| formula | symmetry | case | method | remark | result |
|---|---|---|---|---|---|
| unsupported 2-cation-layer HfO₂ (001) slab cleaved from the monoclinic P21/c phase | - | clean surface | r²SCAN+rVV10 | this method missed its lab check; it may have no barrier to the lower form; only metastable | change from the bulk in the spacing between cation layers 1 and 2 (counted from the face with the higher vacuum level) 0.5 % |
| intermediate formed when TiF₄ undergoes gas-phase ligand exchange with Al(CH₃)₂Cl to yield TiClF₃ and Al(CH₃)₂F | - | singlet, both breaking and forming bonds present | PW6B95-D3(BJ)//ωB97X-D3(BJ) | not checked against measurements | enthalpy at 298 K relative to the separated reactants -87.9 kJ/mol |
| bare Ir(111) | - | C atom (bonded to 2 H and 2 C) of intact adsorbed EtCOOH, coverage 0.98 per nm² | r²SCAN on r²SCAN+rVV10 geometries | the hole is probably overscreened in this small cell; a charge-transfer final state, so the main line may lie higher | Bader charge of C (with the core hole, counting its charge) -1.07 e; adsorbate's gain of Bader electrons with the core hole (which overstates the charge transfer) 0.42 |
| amorphous InGaZnO4 of low density (5.24 g/cm³) | - | O atom (bonded to 2 Ga and 1 Zn; 3.81 Å from the defect) at interstitial H (charge +1; as a hydroxyl; nearest metals Ga at 2.4 Å, Ga at 2.5 Å, Zn at 2.9 Å, Zn at 3.1 Å and Ga at 3.2 Å) | HSE06 on r²SCAN geometries | such values missed their lab check; a learned potential made the glass | quadrupole coupling C_Q of ¹⁷O 5.65 MHz |
| a 6-atom Ag cluster on α-cristobalite SiO2(101) with 4.9 F per nm² | - | lowest flat-lying form | r²SCAN+rVV10 | - | shortest Ag-Ag distance within the cluster 2.64 Å; shortest distance to a surface F atom 2.73 Å; net Bader charge on the cluster 0.16 e; net Hirshfeld spin moment on the cluster 0.0 μB; adhesion energy against the free cluster frozen in this shape (positive if bound) 0.83 eV |
| hydroxylated monoclinic ZrO2(-111), with 4.5 bridging OH per nm² | - | C atom (bonded to H and 2 C; one of 5 alike) of intact adsorbed aniline, coverage 0.75 per nm² | HSE06 ΔSCF on r²SCAN+rVV10 geometries | not checked against measurements; a bond of the surface opens | core-level C 1s binding-energy shift (relative to C bonded to H and 2 C in gaseous aniline, 1.39 and 1.40 Å from its heavy neighbours) -0.54 eV |
| F2 adsorbed on bare NiAl(110) | - | coverage 1.08 per nm², reacted: split into 2 × F (on Al), 1 F-F bond opened | r²SCAN+rVV10 | - | shortest bond from adsorbate F to surface Al 1.86 Å |
| bixbyite In2O3 | Ia-3 | Sn on In's site next to a vacancy of In, charge -1, spin 1/2, on the In site with 6 O at a mean 2.18 Å and the In site with 6 O at a mean 2.19 Å, about C1 symmetry, nucleus: In with 6 O at 2.08 to 2.28 Å, 2.28 Å from the atom with the most spin | r²SCAN on HSE06 geometries | this charge is never the stable one; the isotropic part lacks core polarization | isotropic ¹¹⁵In hyperfine coupling a -123 MHz; axial ¹¹⁵In hyperfine coupling b (A∥ = a + 2b) -1.52 MHz |